According to r2SCAN+rVV10, a CaTiO3–CaZrO3 perovskite superlattice with (111) orientation (alternating 3 and 1 cation planes, zero stress) (remark: not checked against measurements) has an energy with respect to 0.75 CaTiO3 + 0.25 CaZrO3 in their perovskite phases of 56.0 meV per formula unit.